Computed values

We ran optB88-vdW on C15 ZrCo2 [Fd-3m] and found that its spin moment of zirconium is 0.00 μB and its spin moment of cobalt is 0.00 μB.